Computed values

Compound; Space group; Theory; Remark; Highest-frequency Γ mode without LO–TO splitting [cm⁻¹]
NaMg2AlS4; I-42m; DFT-PBEsol; without LO-TO splitting; 438
tetragonal Rb4GaI5; I4, no. 79; SevenNet-0+D3(BJ) (machine-learned potential); without LO-TO splitting; 96
FeCoGaSi; F-43m; PET-OMat-S (machine-learned potential); without LO-TO splitting; 292
monoclinic ordered In0.8Ga0.2P0.2Sb0.8; Cm, no. 8; DFT-PBEsol; without LO-TO splitting; 296